First-principles data

Q: What does r2SCAN+rVV10 give for the etch step (*O)3SiF + HBr(g) → (*O)2SiBrF + *OH (HBr breaking the Si-O back bond) on single-silanol-terminated (101) surface of α-cristobalite SiO$_2$ with a hydroxyl density of 4.9 nm⁻² (1.63 nm² cell)?
A: The Si-Br distance at the transition state (a bond that the reaction forms) is 2.54 Å, the O-H distance at the transition state (a bond that the reaction forms) is 1.01 Å, the bromine–hydrogen separation in the transition state for the bond that breaks is 2.07 Å and the silicon–oxygen separation in the transition state for the bond that breaks is 1.82 Å.

Q: What does r2SCAN + harmonic transition-state theory give for diffusion of interstitial C in cobalt aluminide (Pm$\bar{3}$m) (remark: not checked against measurements; run without spin, though r2SCAN would give the crystal moments)?
A: The log10 diffusivity (m²/s, T = 100 °C) is -15.6, the log10 diffusivity (m²/s, T = 400 °C) is -11.6, the log10 diffusivity (m²/s, T = 800 °C) is -9.6, the diffusion E$_a$ (local Arrhenius slope, 400 °C) is 0.68 eV and the log10 D$_0$ (D$_0$ in m²/s, T = 400 °C) is -6.4.

Q: What does RPBE ΔSCF on r2SCAN+rVV10 geometries give for a C atom (bonded to 3 H and C; one of 3 alike) of intact adsorbed tBuNH2 on Ru(0001) with one hcp-bound O atom per four top-layer Ru atoms (2×2 periodicity) (coverage 0.99 per nm²) (remark: its lab check passed, but had no case like this; the hole is probably overscreened in this small cell)?
A: The E$_B$(C 1s) (E$_F$ = 0, calibrated to one experimental line) is 284.65 eV.

Q: What does HSE06 hybrid DFT give for Fe on Hf's site in monoclinic HfO2 (P21/c) (net spin 4 μB at charge 0 and 5 μB at charge -1) (remark: the spin is unsure)?
A: The transition level ε(0/-) measured from the VBM is 0.72 eV and the transition level ε(0/-) measured down from the CBM is 4.99 eV.

Q: What does r2SCAN+rVV10 give for Sc,Ta-codoped polar orthorhombic HfO$_2$ (Pca2₁) with 12.5% Sc and 12.5% Ta on the cation sites (stress-free, one quasi-random Hf24Sc4Ta4O64 cell)?
A: The crystal density is 9.854 g/cc and the effective polar phonon frequency is 311 1/cm.

Q: What does r2SCAN+rVV10 give for an adatom of Br on free-standing monolayer h-BN (remark: not checked against measurements)?
A: The ΔE$_f$ (q = 0, solid Br reference) is 0.95 eV.

Task: estimate the CCSD(T)//ωB97X-D3(BJ) result for the gas-phase dissociation MgHEt → MgEt + H (remark: not checked against measurements).
Answer: bond dissociation energy (BDE) at 0 K 2.95 eV

Task: estimate the HSE06 hybrid DFT result for Y$_2$CH$_2$ (P$\bar{3}$m1) (r2SCAN structure) (remark: its Fermi surface is small, so slight doping could change this greatly).
Answer: ρ₀λ product along a (constant mean free path approximation) 351 ×10⁻¹⁶ Ω m², ρ₀λ product along c (constant mean free path approximation) 253 ×10⁻¹⁶ Ω m² and ρ·λ (constant-MFP model, with ρ taken as 3/Tr σ) 311 ×10⁻¹⁶ Ω m²

Task: estimate the RPBE//r2SCAN+rVV10 result for the etch reaction GaF3(s) + HCl(g) → GaF2Cl(g) + HF(g) of bulk GaF$_3$ crystal (R-3c) (remark: only r2SCAN+rVV10 has a lab check's verdict).
Answer: overall ΔE per removed atom 0.74 eV

Task: estimate the r2SCAN+rVV10 result for the etch step (*N)3SiF + HCl(g) → (*N)2SiClF + *NH (HCl breaking the Si-N back bond) on amorphous Si$_3$N$_4$ slab bearing 4.3 NH$_2$ and 4.3 NH per square nanometer of surface (at the Si that starts bonded to F at 1.61, N at 1.74, N at 1.74 and N at 1.75 Å, whose 1.74 Å bond breaks, 1.16 nm² cell) (remark: one patch of a glass that a learned potential made; one site of one small amorphous model; the saddle covers only a later part of the step; the surface is metastable, as it has a lower form).
Answer: Si-Cl distance at the transition state (a bond that the reaction forms) 2.75 Å, N-H distance at the transition state (a bond that the reaction forms) 1.05 Å, chlorine–hydrogen separation in the transition state for the bond that breaks 1.96 Å and silicon–nitrogen separation in the transition state for the bond that breaks 1.94 Å

Q: What does r2SCAN+rVV10 give for P42/nmc tetragonal ZrO$_2$ containing 3.12% calcium and 3.12% molybdenum on the metal sites (stress-free, one quasi-random Zr30CaMoO64 cell)?
A: The effective coordination number of oxygen is 3.2 and the average bond distance of O to its bonded neighbors is 2.134 Å.

Task: estimate the r2SCAN+rVV10 result for one Bi atom on a free-standing GaSe monolayer missing one Se atom from its upper face (where it lands from above, in a periodic sheet of 63 atoms).
Answer: HOMO energy referenced to vacuum at the atom-bearing face -5.71 eV and LUMO energy relative to the vacuum level on the atom's side -5.20 eV

Q: What does r2SCAN meta-GGA give for a Zn atom (bonded to 4 O; 3.42 Å from the defect) at an O vacancy (charge 0; the missing O was bonded to 2 In and 1 Zn; nearest metals In at 1.6 Å, In at 1.9 Å, Zn at 3.4 Å, Zn at 3.4 Å and Zn at 3.5 Å) in amorphous InGaZnO4 of low density (5.53 g/cm³) (remark: such values missed their lab check; a learned potential made the glass)?
A: The ⁶⁷Zn quadrupolar coupling constant C_Q is 29.4 MHz and the EFG tensor asymmetry is 0.16.

Task: estimate the HSE06 (partly with r2SCAN force constants) + T-matrix and Boltzmann transport result for N in an interstitial position in carbon (Fd$\bar{3}$m) (charge -1, no free-carrier scattering, 1e20 defects/cm³) (remark: the same calculation in r2SCAN missed its lab check on dopants that give free carriers; from a small supercell, whose images affect the defect strongly).
Answer: ⟨τ$_{ph}$-def⁻¹⟩ at 4 THz 0.15 ns⁻¹, ⟨τ$_{ph}$-def⁻¹⟩ at 6 THz 0.93 ns⁻¹, ⟨τ$_{ph}$-def⁻¹⟩ at 8 THz 4.6 ns⁻¹, ⟨τ$_{ph}$-def⁻¹⟩ at 12 THz 81 ns⁻¹, ⟨τ$_{ph}$-def⁻¹⟩ at 16 THz 100 ns⁻¹ and ⟨τ$_{ph}$-def⁻¹⟩ at 24 THz 89 ns⁻¹

Q: What does PBE0-D3(BJ) give for gaseous Cr(CO)5(thf) (thf: tetrahydrofuran)?
A: The shortest Cr-C bond length (center to ligand) is 1.827 Å, the r$_{max}$(Cr–C), central atom to ligand is 1.885 Å, the central-atom-to-ligand Cr-O distance is 2.174 Å, the IAO atomic charge at the Cr centre is 0.37 e and the QTAIM atomic charge q(Cr) at the central atom is 1.20 e.

Task: estimate the PBE0-D3(BJ) result for the gas-phase reaction PtO2 → Pt + O2.
Answer: ν$_{imag}$ of the transition state (magnitude) 576 1/cm, d$_{TS}$(Pt-O), breaking bond 1.875 Å and O–O distance of the newly forming bond in the transition structure 1.884 Å

Task: estimate the HSE06 on r2SCAN+rVV10 geometries result for Mg-doped 180° (010) domain wall (Mg on the Hf site) in the polar orthorhombic Pca2_1 phase of HfO$_2$ (with the tetragonal pattern reversed and the polar layers in register, which is locally Pbca, charge -2, defect at (0, 0, 0) of the non-polar parent's cell, one defect per 53 Å² of wall) (remark: not checked against measurements; uncorrected for its images' field, which can attract the wall).
Answer: defect–wall interaction energy, with attraction counted as positive 0.043 eV and magnitude of the energy change of the defect from one domain to the other 0.001 eV

Q: What does transition-state theory with Eckart tunneling on r2SCAN-D4//ωB97X-D3(BJ) give for the gas-phase reaction MoOCl4 + Si(OH)(OSiH3)3 → MoO(OSi(OSiH3)3)Cl3 + HCl (second reactant: a molecular model of a lone silanol; surface modeled: silica) (remark: not checked against measurements)?
A: The log₁₀[k$_∞$(100 °C)/(cm³ molec⁻¹ s⁻¹)] is -17.3, the log₁₀[k$_∞$(200 °C)/(cm³ molec⁻¹ s⁻¹)] is -17.2, the log₁₀[k$_∞$(300 °C)/(cm³ molec⁻¹ s⁻¹)] is -17.1 and the log₁₀[k$_∞$(400 °C)/(cm³ molec⁻¹ s⁻¹)] is -17.0.

Task: estimate the r2SCAN meta-GGA result for slip by 1/2[110] on (001) in silver (Fm$\bar{3}$m).
Answer: magnitude of the slip displacement vector 2.903 Å

Q: What does r2SCAN + T-matrix and Boltzmann transport give for Gd on the Si site in 4H-silicon carbide (4H polytype, quasi-cubic (k) Si site, charge -1, no free-carrier scattering, 1e20 defects/cm³, averaged over directions) (remark: this method missed its lab check on dopants that give free carriers; the defect's scattering is probably a little low)?
A: The lattice contribution to thermal conductivity at 300 K including boundary scattering with L$_b$ = 20 nm is 25.3 W m-1 K-1, the lattice contribution to thermal conductivity at 300 K including boundary scattering with L$_b$ = 100 nm is 53.2 W m-1 K-1 and the lattice contribution to thermal conductivity at 300 K including boundary scattering with L$_b$ = 1000 nm is 80.4 W m-1 K-1.

Q: What does TASK on r2SCAN geometries give for As-site-doped GaAs (F-43m) with 6.9×10²⁰ Se atoms per cm³ (3.12% of that sublattice) (periodic array of neutral dopants, at the undoped r2SCAN lattice, no spin-orbit coupling) (remark: not checked against measurements)?
A: The host-core-aligned shift of the valence band maximum (VBM) with doping is -0.074 eV, the VBM spectral weight is 99 %, the percentage contribution of selenium to the valence band maximum (VBM) is 1.6 %, the ΔE$_C$ on doping (host-core aligned) is -0.120 eV, the CBM spectral weight is 91 % and the proportion of the CBM wavefunction residing on Se is 2.6 %.

Q: What does r2SCAN ΔSCF give for a Ta atom (bonded to 5 N at 2.04 to 2.31 Å; 2.0 Å from the defect's centre; in the electrode's outer plane) at an O vacancy (2.0 Å into the amorphous Al2O3 from the electrode's outer plane) in a stack of TaN(001)–amorphous Al$_2$O$_3$–TaN(001) junction with O added at an areal density of 4.8 nm⁻² (remark: atoms' shifts narrowly missed their lab check; one small model of the interface; the stack has a lower, rebuilt form; a lower structure may be missing)?
A: The Ta 4f core-level shift relative to the same atom in the defect-free structure is -0.73 eV.

Q: What does RPBE ΔSCF on r2SCAN+rVV10 geometries give for a surface Co atom (bonded to 7 Si, and to S of the adsorbate; 0.3 Å below the adsorbate-free surface's top heavy atom) beside intact adsorbed EtSH on (111)-oriented CoSi$_2$ with a bare surface ending in the atomic planes Si, Co, Si (coverage 0.91 per nm²) (remark: its lab check passed, but had no case like this)?
A: The Co 2p3/2 CLS relative to the substrate component is -0.15 eV.

Task: estimate the r2SCAN meta-GGA result for the (41$\bar{5}$1) twin boundary in MoP of WC structure type (remark: not checked against measurements).
Answer: grain boundary energy 1.916 J/m2 and grain boundary expansion (excess volume per unit area) 0.19 Å